Simulation summary

| crystal | symmetry | case | method | result |
|---|---|---|---|---|
| Tl5InI6 | - | sheet | DFT (PBE) | mean nearest-neighbor separation 3.312 Å; height difference Δz between the highest and lowest atoms 3.401 Å; lattice parameter a 7.072 Å; unit-cell parameter b 21.19 Å; average distance between In and its 5 nearest neighbours 3.474 Å; average distance between Tl and its 5 nearest neighbours 3.493 Å |
| SbPO4 | - | sheet | DFT (r2SCAN) | mean nearest-neighbor separation 1.608 Å; height difference Δz between the highest and lowest atoms 3.147 Å; lattice parameter a 4.831 Å; unit-cell parameter b 6.702 Å; average distance between P and its 4 nearest neighbours 1.536 Å |
| Ta₃Mo₃N₄ (1 1 0) | P4mm | 6.4 Å thin film | DFT (PBEsol) | mean nearest-neighbor separation 2.072 Å; vertical distance between the film's topmost and bottommost nuclei 4.697 Å; minimum nearest-neighbour distance 2.024 Å |
| PtPdSi (101̄0) | P6̄2m | 16.8 Å thin film | DFT (PBE) | mean nearest-neighbor separation 2.438 Å; vertical distance between the film's topmost and bottommost nuclei 15.29 Å; minimum nearest-neighbour distance 2.351 Å |
| NaLaGa₈ (0 1 0) | C2/m | 4.4 Å thin film | DFT (PBE) | mean nearest-neighbor separation 2.752 Å; vertical distance between the film's topmost and bottommost nuclei 2.662 Å; minimum nearest-neighbour distance 2.598 Å |
| NiCu3 | Pmmm | (110) surface, 8.3 Å film | DFT (PBE) | mean nearest-neighbor separation 2.499 Å; vertical distance between the film's topmost and bottommost nuclei 6.264 Å; minimum nearest-neighbour distance 2.460 Å |
| ordered PbS₀.₆Te₀.₄ (112̄0) | R3̄m | 4.3 Å thin film | DFT (PBEsol) | mean nearest-neighbor separation 2.757 Å; vertical distance between the film's topmost and bottommost nuclei 2.347 Å; minimum nearest-neighbour distance 2.688 Å |
| L12 AuCu₃ (1 1 1) | - | 6.5 Å thin film | DFT (PBEsol) | mean nearest-neighbor separation 2.572 Å; vertical distance between the film's topmost and bottommost nuclei 4.358 Å; minimum nearest-neighbour distance 2.547 Å |
| rutile molybdenum dioxide (0 0 1) | P4₂/mnm | 6.4 Å thin film | DFT (PBE) | mean nearest-neighbor separation 1.872 Å; vertical distance between the film's topmost and bottommost nuclei 4.666 Å; minimum nearest-neighbour distance 1.851 Å |
| IrNiGe₂ (1 0 0) | Pmn2₁ | 5.4 Å thin film | DFT (PBE) | mean nearest-neighbor separation 2.408 Å; vertical distance between the film's topmost and bottommost nuclei 3.582 Å; minimum nearest-neighbour distance 2.368 Å |
| IrCo5 | Cmmm | (010) surface, 21.0 Å film | DFT (PBEsol) | mean nearest-neighbor separation 2.456 Å; vertical distance between the film's topmost and bottommost nuclei 19.27 Å; minimum nearest-neighbour distance 2.419 Å |
| scheelite-type lead(II) molybdate (0 0 1) | - | 6.2 Å thin film | DFT (PBE) | mean nearest-neighbor separation 1.899 Å; vertical distance between the film's topmost and bottommost nuclei 4.811 Å; minimum nearest-neighbour distance 1.738 Å |
| ordered Ge₀.₅Si₀.₅O₂ (1 1 0) | C222₁ | 5.1 Å thin film | DFT (PBE) | mean nearest-neighbor separation 1.669 Å; vertical distance between the film's topmost and bottommost nuclei 2.393 Å; minimum nearest-neighbour distance 1.634 Å |
| VTaC₂ (1 1 0) | P4/mmm | 10.9 Å thin film | DFT (PBE) | mean nearest-neighbor separation 2.099 Å; vertical distance between the film's topmost and bottommost nuclei 8.787 Å; minimum nearest-neighbour distance 1.976 Å |
| Gd2O2Se | P-3m1 | (11-20) surface, 5.8 Å film | DFT (PBEsol) | mean nearest-neighbor separation 2.352 Å; vertical distance between the film's topmost and bottommost nuclei 4.258 Å; minimum nearest-neighbour distance 2.172 Å |
| chalcopyrite silver thiogallate (1 1 0) | - | 10.0 Å thin film | DFT (PBEsol) | mean nearest-neighbor separation 2.300 Å; vertical distance between the film's topmost and bottommost nuclei 9.057 Å; minimum nearest-neighbour distance 2.168 Å |